Calculations on Cs$_2$RbIr$_3$S$_6$ (#8) with HSE06 yield a mean separation ⟨d⟩ between cesium and its 16 closest neighbors of 3.665 Å and a mean separation ⟨d⟩ between rubidium and its 16 closest neighbors of 3.664 Å.